At the GGA-PBE level, In4Si3GeO14 in R-3m shows a computed E_gap of 1.59 eV. According to EAM (force field), L12 Pd3Au in Pm-3m has a mean atomic volume of 15.3 Å3/atom.